Formula, System, Functional, Remark, Result
Si-H-terminated α-cristobalite SiO2(101) (4.9 groups/nm²), "reaction Si-H* + Hf(MeCp)2Me(OMe) → Si-Hf(MeCp)2(OMe)* + CH4 (Hf(MeCp)2Me(OMe) = methoxo(methyl)bis(methylcyclopentadienyl)hafnium), slab cell with a surface area of 1.63 nm²", HSE06-D3(BJ)//r2SCAN+rVV10, r2SCAN+rVV10 missed its lab check on barriers, energy barrier with respect to the adsorbed state 1.79 eV; energy of the transition state with respect to the separated reactants 1.00 eV
clean Cu(111) surface, "reaction C2H2N3* + H2O → triazole + OH* at a full inhibitor layer of 1,2,4-triazole (bound by triazole → C2H2N3* + ½ H2; 5.4 per nm²), slab cell with a surface area of 1.48 nm²", optB88-vdW//r2SCAN+rVV10, "r2SCAN+rVV10 missed its lab check on layers' densities and losses; from a constrained structure, not a true saddle; includes a rearrangement of the surface; other bonds change too", energy barrier with respect to the adsorbed state 0.24 eV
a-HfO2 (F coverage: 6.7 nm⁻²), "reaction F* + Hf(MeCp)2Me(OMe) → OMe* + Hf(MeCp)2MeF (Hf(MeCp)2Me(OMe) = methoxo(methyl)bis(methylcyclopentadienyl)hafnium), slab cell with a surface area of 1.19 nm²", rev-vdW-DF2//r2SCAN+rVV10, r2SCAN+rVV10 missed its lab check on barriers; one patch of a glass that a learned potential made; the saddle may be that of another motion; the slab has a lower form, energy barrier with respect to the adsorbed state 0.78 eV; energy of the transition state with respect to the separated reactants -0.80 eV
"Si(100)-(2×1), with one OH and one H on each dimer, and every OH on the same side of the row", "reaction O-[C3H9Si]* + MoCl5 → O-MoCl4* + [C3H9Si]Cl at a full inhibitor layer of (dimethylamino)trimethylsilane (bound by SiMe3(NMe2) + H* → SiC3H9* + C2H7N; 3.4 per nm²), 1.18 nm² cell", HSE06-D3(BJ)//r2SCAN+rVV10, "not checked against measurements; an electron may have moved between the precursor and the surface; from a constrained structure, not a true saddle; its electronic state is in doubt", energy barrier with respect to the adsorbed state 4.52 eV
(110) face of tungsten with a half monolayer of atomic oxygen adsorbed in threefold hollow positions (2×1 periodicity), "reaction C4H9S* → C4H9* + S* at a full inhibitor layer of butanethiol (bound by BuSH → C4H9S* + ½ H2; 5.3 per nm²), slab cell with a surface area of 1.70 nm²", rev-vdW-DF2//r2SCAN+rVV10, r2SCAN+rVV10 missed its lab check on layers' densities and losses, reaction barrier 0.95 eV
bare TiN(100) surface, "reaction Ru(chd)(CO)3 → C9H7O3Ru* + H* (by C-H scission, on the surface's metal atoms; Ru(chd)(CO)3 = tricarbonyl(1,3-cyclohexadiene)ruthenium) at a full inhibitor layer of ethanol (bound by EtOH → C2H5O* + ½ H2; 6.7 per nm²), slab cell with a surface area of 1.78 nm²", optB88-vdW//r2SCAN+rVV10, "not checked against measurements; from a constrained structure, not a true saddle; its electronic state is in doubt", energy barrier with respect to the adsorbed state 3.73 eV
"amorphous Si2N2O with 1.7 NH2, 3.4 OH and 3.4 NH per nm²", "reaction O-H* + Hf(OtBu)4 → O-Hf(OtBu)3* + tBuOH (Hf(OtBu)4 = tetrakis(tert-butoxo)hafnium), 1.18 nm² cell", rev-vdW-DF2//r2SCAN+rVV10, "r2SCAN+rVV10 missed its lab check on barriers; a lower, reacted state exists; crowded by its periodic images; its edge-sharing tetrahedra may be unusually reactive; one patch of a glass that a learned potential made; the slab has a lower form", energy barrier with respect to the adsorbed state 0.32 eV
"H/Si0.5Ge0.5(100)-(2×1) (two H per dimer, one on each atom)", "reaction GeCl4 → GeCl3* + Cl*, slab cell with a surface area of 1.22 nm²", ωB97M-V//r2SCAN+rVV10, r2SCAN+rVV10 missed its lab check on barriers; one random arrangement of the alloy; other bonds change too, energy barrier with respect to the adsorbed state 1.93 eV; energy of the transition state with respect to the separated reactants 1.47 eV
clean Ru(10-10) surface, "reaction Hf(NMe2)4 → Hf(NMe2)3* + NMe2* (Hf(NMe2)4 = tetrakis(dimethylamido)hafnium) at a full inhibitor layer of aniline (bound by aniline → C6H6N* + ½ H2; 3.3 per nm²), slab cell with a surface area of 0.92 nm²", r2SCAN+rVV10, "not checked against measurements; crowded by its periodic images; r2SCAN+rVV10's magnetism here may be an artefact; the inhibitors move aside, over an unknown barrier", energy barrier with respect to the adsorbed state 2.80 eV
"hydroxylated monoclinic ZrO2(-111), with 4.5 bridging OH per nm², carrying the product of O-H* + Ru(EtCp)(dmpd) → O-Ru(EtCp)* + Hdmpd", "reaction Ru(EtCp)* + H2 → RuH(EtCp)* + H* (with that H on an atom that held the fragment), slab cell with a surface area of 1.33 nm²", optB88-vdW//r2SCAN+rVV10, not checked against measurements; a barrierless path may exist; includes a rearrangement of the surface; the adsorbed and transition states count from slightly different forms of the surface; the reference surface relaxed to a lower form; the surface rearranged as it relaxed, energy barrier with respect to the adsorbed state 0.45 eV
"β-Si3N4(0001) with 6.0 OH and 6.0 NH per nm², carrying the product of O-H* + Ru(EtCp)(NC4H4) → O-Ru(EtCp)* + pyrrole", "reaction Ru(EtCp)* + H2 → RuH* + EtCpH, slab cell with a surface area of 1.50 nm²", rev-vdW-DF2//r2SCAN+rVV10, not checked against measurements; a spin crossing wasn't calculated; the saddle may be that of another motion; the slab has a lower form, energy barrier with respect to the adsorbed state 4.00 eV; energy of the transition state with respect to the separated reactants 3.46 eV
"bare cubic TaN(100), distorted", "reaction HfCp2Cl2 → Hf(C5H5)Cl2* + C5H5* (HfCp2Cl2 = dichlorobis(cyclopentadienyl)hafnium), 1.54 nm² cell", optB88-vdW//r2SCAN+rVV10, r2SCAN+rVV10 missed its lab check on barriers; a higher saddle may lie on the way; a structure isn't fully relaxed; its electronic state is in doubt; the ideal slab's distortion is peculiar to this cell; the saddle covers only part of the step, energy barrier with respect to the adsorbed state 0.44 eV; energy of the transition state with respect to the separated reactants -1.99 eV